First-principles data

| crystal | space group | theory | shear modulus (VRH average) [GPa] | VRH Young's modulus [GPa] | max. Γ phonon freq. (computed cell) [cm^-1] | energy of mixing ΔE<sub>mix</sub> (reference states: TiPd<sub>3</sub> and TiNi<sub>3</sub>, both in space group I4/mmm) [meV/atom] | Poisson's ratio (Voigt–Reuss–Hill average) | isotropic aggregate V<sub>P</sub> [km s⁻¹] |
|---|---|---|---|---|---|---|---|---|
| Ti2Ni5Pd | C222 | PET-OMat-S (machine-learned potential) | 76.53 | 202.4 | 268.4 | 22.07 | 0.323 | 5.925 |